Computed values

rev-vdW-DF2 predicts that Sn_5 on unpassivated Si(100) p(2×2) (buckled-dimer reconstruction) (lowest form found, unreacted with the surface) (remark: the same calculation in r2SCAN+rVV10 missed its lab check; may include a change of the surface itself; the flat form isn't level) has a binding energy per atom against isolated adatoms (positive if bound) of 0.40 eV and an energy to detach one atom as an isolated adatom of 0.92 eV.

HSE06 ΔSCF on r²SCAN+rVV10 geometries gives a C atom (in C8H25N4Zr; bonded to 3 H and N; one of 8 alike) of reacted Zr(NMe2)4 (turned into C8H25N4Zr (with H from the slab, on O)) on amorphous Al₂O₃ surface at a coverage of 7.2 OH per nm² (coverage 0.45 per nm²) (remark: its lab check passed, but had no case like this; one small patch, and a learned potential made the glass; the surface is metastable, as it has a lower form; other products may be lower) a core-level C 1s binding energy (from the vacuum level of the adsorbate-free surface, calibrated to one measured line) of 290.35 eV.

HSE gives the Mg(B)-Mg(B) associate in h-BN (at the measured lattice, charge -1, spin 1/2, about C1 symmetry, nucleus: N with 3 B at 1.42 to 1.47 Å, 2.45 Å from the atom with the most spin) (remark: this charge is never the stable one) a net p spin on the atom (in its PAW sphere) of 0.023 electrons.

RPBE//r²SCAN+rVV10 gives the reaction Co(NMe3)2* + 2 Cl* → CoCl2(NMe3)2(g) at the added Co atom (originally bonded to 4 Cl) on CoCl₂(10-14) + 1 CoCl₂ unit (1.49 nm² cell) (remark: not checked against measurements; its electronic state is in doubt) a desorption energy of the etch product of -0.22 eV.

r²SCAN predicts that an O atom (bonded to 1 In and 3 Zn; 3.20 Å from the defect) at an O vacancy holding two H (charge 0; as two H on metals; the missing O was bonded to 2 In and 2 Zn; nearest metals Zn at 1.9 Å, In at 2.2 Å, In at 2.5 Å, Zn at 2.7 Å and Zn at 3.6 Å) in amorphous In-Zn oxide (In:Zn = 1:5) (remark: such values missed their lab check; a learned potential made the glass; the sign means little, as η is near 1) has a quadrupole coupling C_Q of ¹⁷O of -1.58 MHz and a field-gradient asymmetry η of 0.94.

GGA-PBEsol gives the S(As)-V(As) associate in zinc blende AsGa (in the lowest form on its migration path) (remark: a rival form or path lies close; the same calculation in r2SCAN missed its lab check) a relaxation volume (charge -2, Fermi level at the valence band top) of -15.6 Å³ and a relaxation volume (charge -2, Fermi level at the conduction band bottom) of -49.8 Å³.

DD-PBE0 on HSE06 geometries predicts that the As(C)-Cᵢ associate in cubic diamond (C) (charge 0, spin 1/2, about Cs symmetry, nucleus: As with 5 C at 1.79 to 2.01 Å, part of the defect, 2.41 Å from the atom with the most spin) (remark: its atoms moved far from the named sites; the isotropic part lacks core polarization) has an isotropic ⁷⁵As hyperfine coupling a of 2.71 MHz and an axial ⁷⁵As hyperfine coupling b (A∥ = a + 2b) of 0.70 MHz.

r²SCAN+rVV10 predicts that the band of the C-O stretch of CO bonded to W (the lower in wavenumber of 2 such; 2 modes per cell) at the reacting site after the step W(CO)6 → W(CO)5* + CO* on bare Ru(0001) (1.0 nm² cell) (remark: such values missed their lab check in r2SCAN+rVV10; the product may have lower forms) has a harmonic wavenumber of the band's lowest mode of 2040 cm-1 and a harmonic wavenumber of the band's highest mode of 2057 cm-1.